First-principles data

Within PBEsol, intermetallic MoFe2Al (space group I4/mmm) ((001) plane strained biaxially by +1.5%) is found to have a total magnetic moment per atom of 0.0 Bohr magnetons per atom.
Within optB86b-vdW, Nb4VN5 (space group I4/mmm) (+3% biaxial strain in the (100) plane) is found to have a total magnetic moment per atom of 0.1 Bohr magnetons per atom.